According to DFT (r2SCAN), TlHf9TaO21 (space group P-1, #2) has a bulk elastic modulus of 149 GPa. According to DFT (PBEsol), Ti4N5 (space group I4/m, #87) has a bulk elastic modulus of 250 GPa.